Task: estimate the r2SCAN result for Mo2Ir (I4/mmm).
Answer: density of states within about 0.2 eV of the Fermi level 0.493 states/eV per atom, mean Fermi velocity 6.060 10⁵ m/s, Drude plasma energy (mean over directions) 6.223 eV, Drude plasma energy (in the basal plane) 6.582 eV, Drude plasma energy (along c) 5.434 eV and resistivity times mean free path, ρλ (mean over directions) 9.321 10⁻¹⁶ Ω m²